PbTa3C2Ge2 (Cmm2) by PBE → atomic volume 20 A^3/atom
trigonal GaBNSb(11-20) slab (P3m1), film 3.4 angstroms in thickness by PBEsol → ionization potential 4.8 eV